Calculated properties

formula & space group & functional & remark & mixing enthalpy with respect to Fm-3m TaC and Fm-3m WC [meV atom⁻¹] \\
\hline
TaW3C4 & Pm-3m & PET-OMAD-S (machine-learned potential) & doubtful: the cell and its end members may not have kept one structure & 1.828 \\